FeRhPt4 (space group Amm2) by DFT-PBEsol -> net magnetic moment 0.8 μB/atom
orthorhombic Fe5Ga (space group Cmmm, orthorhombic), -0.8% (001) biaxial strain by DFT (r2SCAN) -> volume 12 Å³/atom